Q: What does RPBE ΔSCF on r2SCAN+rVV10 geometries give for a surface Pt atom (bonded to 9 Pt, and to Mo of the adsorbate; 0.1 Å above the adsorbate-free surface's top heavy atom) beside intact adsorbed MoO2Cl2 on adsorbate-free Pt(111) (adsorption density 0.94 nm⁻²) (remark: its lab check passed, but had no case like this; partly dissociated, with a bond stretched by over 18%)?
A: The Pt 4f7/2 BE (vs. E_F, one-point calibration to experiment) is 71.44 eV and the Pt 4f7/2 binding energy shift relative to the substrate peak is 0.38 eV.